Simulation summary

[GGA-PBEsol] gallium arsenide, interstitial Mn (Mnᵢ) diffusion, path: the lowest for long-range travel, charge +1 (remark: a rival form or path lies close; the same calculation in r2SCAN missed its lab check): migration volume (positive if pressure raises the barrier) = 2.8 Å³, strain derivative of the migration barrier for biaxial strain in the (001) plane (tensile positive), minimum over orientations = -20 meV/%, dE_m/dε for in-plane biaxial strain, (001) plane (ε > 0 in tension, max. over orientations) = 0 meV/%, smallest signed change in migration barrier per unit tensile strain over all orientations, uniaxial stress along [110] = -14 meV/%, largest (most positive) strain coefficient of the migration energy among orientations, under uniaxial tension along [110] = 14 meV/%